Computed values

formula	case	theory	remark	¹⁷O quadrupolar coupling constant C_Q [MHz]
low-density amorphous InGaZnO₄ (5.24 g/cm³)	O atom (bonded to 1 In, 1 Ga and 1 Zn; 2.90 Å from the defect) at an O vacancy holding one H (charge -1; as H on metal; the missing O was bonded to 2 In, 1 Ga and 1 Zn; nearest metals Zn at 1.8 Å, Ga at 1.9 Å, In at 2.0 Å, In at 2.6 Å and In at 3.8 Å)	HSE06 on r²SCAN geometries	such values missed their lab check; a learned potential made the glass; it may ionize in a larger cell; metals trap two of the electrons, and in HSE06 such forms are almost never as stable as charge +1	5.39